Within r2SCAN+rVV10, amorphous Al70Zr12Ba11Si7 oxide (remark: a learned potential made the glass) is found to have a ρ of 3.673 g/cm3, a modulus of elasticity of 114 GPa, an average cation coordination of 4.97, a mean bond length ⟨d⟩ of 2.020 angstrom and a formation energy E_f of -3.28 eV per atom.